| Compound | Symmetry | Functional | Result |
|---|---|---|---|
| CaEu(OH)2Br2 | P3m1 | r2SCAN+SOC | magneto-crystalline anisotropy energy density K_MCA 1.10 MJ/m³; MCA energy 1.0 meV per magnetic atom; anisotropy field 5.0 T; magnetic hardness parameter 2.12; theoretical maximum energy product 61 kJ/m³ |
| AgCrGeS3 | #63 | r2SCAN+SOC | magneto-crystalline anisotropy energy density K_MCA 0.076 MJ/m³; MCA energy 0.056 meV per magnetic atom |
| Rh2PdPt9 | #123 | r2SCAN+SOC | magneto-crystalline anisotropy energy density K_MCA -1.08 MJ/m³; MCA energy -0.61 meV per magnetic atom |
| VNi14Al | #123 | r2SCAN+SOC | magneto-crystalline anisotropy energy density K_MCA 0.59 MJ/m³; MCA energy 0.049 meV per magnetic atom; anisotropy field 3.4 T; magnetic hardness parameter 1.96; theoretical maximum energy product 38 kJ/m³ |